Simulation summary

According to HISS, the (10-11) surface of alpha-Ti (space group P63/mmc) (19.8 Å film) has a workfunction of 3.7 eV. Experiment gives Ti (P63/mmc) a work function of 4.1 eV (approximate value, photoelectric threshold).